DFT results

r²SCAN+rVV10 predicts that a top Ga atom (originally bonded to 5 F) carrying 1 CH3 (the surface has 1 F fewer) on GaF3(01-12) surface at its five-coordinated site (surface area of 2.01 nm² per cell) (remark: a state may be metastable) has a QTAIM charge of the Ga atom of 1.89 e, a Σq_Bader over the ligands of -0.28 e, an outward displacement of the Ga atom of 0.48 Å, a shortest Ga-surface bond distance, d_min of 1.95 Å and a number of remaining Ga–surface bonds of 5.